{"compound": "trigonal CeHgI₆ (cerium mercury iodide)", "space_group": "#162", "method": "r²SCAN+rVV10", "V/N [A^3/atom]": 41.1}